Crystal  Symmetry  Case  Functional  Remark  Result
orthorhombic PdAgO<sub>2</sub>  #47  -2% biaxial strain in the (001) plane  DFT-LDA  -  average DOS within approximately ±0.2 eV of the Fermi level 0.483 states/eV per atom; average v<sub>F</sub> 3.111 10⁵ m/s
trigonal YScCS  #164  -  GGA-PBEsol  -  average DOS within approximately ±0.2 eV of the Fermi level 0.080 states/eV per atom; modulus of rigidity (Hill average) 83.97 GPa; polycrystalline Young's modulus (Hill) 204.8 GPa; elastic stiffness coefficient c<sub>11</sub> 227.3 GPa; elastic stiffness coefficient c<sub>12</sub> 68.34 GPa; elastic stiffness coefficient c<sub>13</sub> 61.83 GPa
tetragonal ZrNbCN  #123  -  SCAN+rVV10  -  average DOS within approximately ±0.2 eV of the Fermi level 0.356 states/eV per atom; average v<sub>F</sub> 7.987 10⁵ m/s
cubic Li<sub>2</sub>MgZn  #225  -  DFT-LDA  -  average DOS within approximately ±0.2 eV of the Fermi level 0.343 states/eV per atom; average v<sub>F</sub> 9.457 10⁵ m/s
cubic AgCuAl<sub>6</sub>  #225  -  DFT-LDA  doubtful  average DOS within approximately ±0.2 eV of the Fermi level 0.404 states/eV per atom
orthorhombic TiV<sub>3</sub>C<sub>4</sub>  #25  -  HSE  -  average DOS within approximately ±0.2 eV of the Fermi level 0.340 states/eV per atom
hexagonal Ti<sub>2</sub>Sn  #194  at 12 GPa  DFT-LDA  doubtful: the average over energy may be far from the value at the Fermi level itself, and can even change the other way  average DOS within approximately ±0.2 eV of the Fermi level 0.563 states/eV per atom
cubic MgYAg<sub>2</sub>  #225  -  SCAN+rVV10  -  average DOS within approximately ±0.2 eV of the Fermi level 0.624 states/eV per atom; average v<sub>F</sub> 5.851 10⁵ m/s
cubic ZrRh<sub>2</sub>  #227  -  HSE12s  -  average DOS within approximately ±0.2 eV of the Fermi level 0.848 states/eV per atom
orthorhombic TiHfNi  #69  on the lattice of TiTaNi  GGA-PBEsol  -  average DOS within approximately ±0.2 eV of the Fermi level 1.089 states/eV per atom; directionally averaged bare plasma frequency 2.657 eV; mean ρ<sub>0</sub> × λ over crystal directions 16.21 10⁻¹⁶ Ω m²
rhombohedral Al<sub>5</sub>N<sub>2</sub>P<sub>2</sub>As  #160  -1% uniaxial strain along [1-100]  r²SCAN  -  average DOS within approximately ±0.2 eV of the Fermi level 0.029 states/eV per atom; E<sub>strained</sub> − E<sub>unstrained</sub> 0.643 meV/atom; σ (uniaxial, tension positive) -1.296 GPa
Sc2NiZn  P4/mmm  -  MS0  -  average DOS within approximately ±0.2 eV of the Fermi level 0.591 states/eV per atom